DFT results

Compound & Symmetry & System & Theory & Remark & Result \\
\hline
Al$_{7}$InN$_{8}$ & No. 8 & Bi atom occupying an In lattice site (Bi$_{In}$), alloy with an ordered atomic arrangement & hybrid DFT (HSE06) & - & emission bandwidth at 300 K for electron capture by a center of charge +2 0.64 eV \\
gaseous CoCp(CO)(PH3) & - & - & PBE0-D3(BJ) & - & μ 2.46 D; E$_{HOMO}$ -5.40 eV; calculated energy difference between the LUMO and the HOMO 4.64 eV; ZPVE 319.3 kJ mol⁻¹; standard-state entropy at 298 K 407 J/(mol K); ω of the strongest IR band (harmonic) 2067 cm^-1 \\
reaction Ru(CH2CHCHCH2)(PhEt)(g) + 12 NH3(g) → Ru(s) + 12 HCN(g) + 20 H2(g) & - & PhEt: ethylbenzene & ωB97M(2) with measured sublimation enthalpies & the same calculation in ωB97M-V missed its lab check & heat of reaction at 298 K (ΔH) 21.05 eV \\
pristine CuO(111) surface & - & reaction Cu* + Al(CH3)3(g) → [1 Al in Cu's place, with 1 CH3 adsorbed]* + Cu(CH3)2(g) at a top Cu atom (originally bonded to 3 O), simulation cell with a 1.39 nm² cross-section parallel to the surface & RPBE//r2SCAN+rVV10 & not checked against measurements; a state may be metastable; electrons also move or pair; its electronic state is in doubt; r2SCAN+rVV10 distorts this crystal's cell & ΔE of the conversion reaction -0.69 eV \\
amorphous form of InGaZnO$_{4}$ & - & Ga atom (bonded to 4 O; 3.82 Å from the defect) at an O vacancy (charge +2; the missing O was bonded to 2 Ga and 1 Zn; nearest metals Zn at 1.9 Å, Ga at 2.1 Å, Ga at 2.7 Å, In at 3.6 Å and Ga at 3.8 Å) & DFT (r2SCAN) & such values missed their lab check; a learned potential made the glass; includes a lasting rearrangement of the glass & nuclear quadrupole coupling constant C_Q of ⁷¹Ga -14.5 MHz; electric-field-gradient (EFG) asymmetry η 0.74 \\
gaseous CFBrI2 & - & name: bromofluorodiiodomethane & ωB97X-D3(BJ) & - & R_C–F 1.349 Å; R_C–Br 1.922 Å; distance from the carbon centre to a ligand iodine atom 2.124 Å; Br–C–F angle 108 °; Br–C–I angle 110 °; F–C–I angle 109 ° \\
GaY$_{3}$C & No. 221 & after r2SCAN structural relaxation & r2SCAN with spin–orbit coupling + Boltzmann transport with a constant mean free path & not checked against measurements; its Fermi surface is small, so slight doping could change this greatly & transverse Lorentz-force magnetoresistance Δρ/ρ (mean over three axes, B × MFP = 100 T nm) 7.8 %; transverse Lorentz-force magnetoresistance Δρ/ρ (mean over three axes, B × MFP = 1000 T nm) 230 %; orbital magnetoresistance with field parallel to current (average of three axes, B times mean free path = 100 T nm) 1.6 %; orbital magnetoresistance with field parallel to current (average of three axes, B times mean free path = 1000 T nm) 11 % \\
aqueous conversion of [Si(C3H5O3)(OH)3] (tetrahedral, singlet, ligand bound by 1 alcohol O, protonated at carboxyl O) to [Si(C3H4O3)(OH)2] (tetrahedral, singlet, ligand bound by 1 alcohol O and 1 carboxyl O) & - & balanced by liquid water; ligand, in any protonation state: L-lactate & r2SCAN-D4/SMD//B3LYP-D4 with no outer waters & not checked against measurements & standard free energy change ΔG° at 25 °C 7.3 kJ mol⁻¹ \\
Σ3 (112)[1$\bar{1}$0] symmetric tilt CSL boundary in CsCl-type RuAl with Al substituted by P & - & X_Al substitutional at the GB, distance to GB plane 1.4 Å, one X atom per 0.87 nm² & DFT (r2SCAN) & not checked against measurements; the host has moments that may be an artifact & segregation energy from substitutional solution in the RuAl bulk (negative when the solute is bound) 0.06 eV \\
dissociation of adsorbed SiClI$_{3}$ into adsorbed SiI$_{3}$ and Cl on the Co/Si-terminated CoSi(100) surface & - & - & r2SCAN+rVV10//rev-vdW-DF2 & the same calculation in rev-vdW-DF2 missed its lab check; the slab's lower magnetic state isn't used & apparent activation energy relative to the gas-phase reactant -1.84 eV \\
tetragonal (P42/nmc) ZrO2 with Si on 6.25% of the cation sites & - & clamped to the polar phase's (001) plane at +1% biaxial strain, in its own lowest orientation, one quasi-random Zr30Si2O64 cell & r2SCAN+rVV10 & the tetragonal cell is distorted, and is tetragonal only on average & average Bader charge per Si atom 3.31 e; average Bader charge per Zr atom 2.69 e; average Bader charge per O atom -1.36 e \\
rock-salt magnesium oxide & - & As atom occupying an O lattice site (As$_{O}$), q = -1 & DFT (r2SCAN) & - & As-Mg bond length (6 nearest Mg atoms) 2.29 Å; As–Mg stretching force constant for the 6 nearest Mg neighbors 10.9 eV/Å² \\